With r2SCAN meta-GGA, we obtain for the Mg-Pd-Al compound Mg2PdAl (space group P4/mmm, no. 123) a lattice constant a of 4.056 Å, a lattice constant c of 4.087 Å, a density of 4.495 g/cm³, a mean distance to the nearest neighbour of 2.868 Å, a shortest distance from Pd to its first shell of neighbours of 2.868 Å and a longest distance from Pd to its first shell of neighbours of 2.879 Å.
Calculations on C14 TaCo2 (space group P6_3/mmc, no. 194) (+4.5% axial strain in the [11-20] direction) with PBEsol+DMFT yield a largest lasting moment of a d shell in the paramagnet of 0.327 μB, a largest instantaneous moment of a d shell of 1.503 μB and a mass enhancement of the quasiparticles of 1.403.